According to TPSS, tetragonal Ti6Nb2Pd3Pt (space group I4mm, tetragonal) (remark: doubtful: it includes the strain energy of another functional's geometry) has an energy of mixing from Ti3NbPd2 and Ti3NbPt2 in the P4/mmm structure of -7.222 meV/atom.